Calculated properties

According to r2SCAN+rVV10, neutral V_Ag in AgTlSe (space group No. 62) has a change in net magnetic moment per vacancy of 0.00 Bohr magnetons.

According to r2SCAN meta-GGA, hexagonal perovskite Nb4Ba5O15 has a Wulff shape elongation of 1, a flatness of the minimum-surface-energy crystal shape of 1.29, a mean surface energy of the equilibrium morphology of 0.858 J/m^2, a nanoparticle formation energy (size 5 nm) of -3.112 eV/atom and an equilibrium morphology sphericity of 0.94.

According to r2SCAN+U, alpha-MoNiO4 has an E_f of -1.74 eV/atom. As measured, it has a formation enthalpy of -251.3 kcal/mol (298 K).

According to the study of doping limits (r2SCAN, against HSE06's band edges), La2GaN3 (space group C2/c) has a Fermi-level limit for hole doping, measured upward from the top of the valence band of 0.96 eV.

According to r2SCAN meta-GGA, V47PdN24(021) (space group No. 8) has a surface energy of 2.71 J/m^2.

According to r2SCAN0, CuSi23O48 (space group No. 5) has a density of 2.71 g/cm^3 and an energy relative to competing phases of 61 meV per atom.

According to r2SCAN+rVV10, InBiS3 (space group No. 11) has a magnetization M of 0.00 μB per atom.

At the r2SCAN+rVV10 level, In2Hg2S(10-14) (space group No. 166) shows a workfunction of 4.04 eV.

According to r2SCAN meta-GGA, V2SrO6 (space group No. 62) has a depth of the hole polaron level of 1.52 eV and a self-trapping energy of the hole polaron of 0.566 eV.

According to rev-vdW-DF2, ZrTe2S (space group P21/m) has a magnetization M of 0.00 μB per atom.

According to r2SCAN+rVV10, VTi (space group No. 11) has a modulus of elasticity in shear of 40 GPa and a Young modulus of 109 GPa.

At the r2SCAN meta-GGA level, Ti7MoO40S8 (space group No. 1) shows a maximum magnetic moment on an individual atom of 0.77 Bohr magnetons, a μ_0M_s of 0.00 T and an E(lowest non-FM order) − E(FM) of -5 meV per magnetic atom.